1. CaZn2N2 (P-3m1, no. 164): r2SCAN density 5.39 g/cm³, cohesive energy 3.47 eV/atom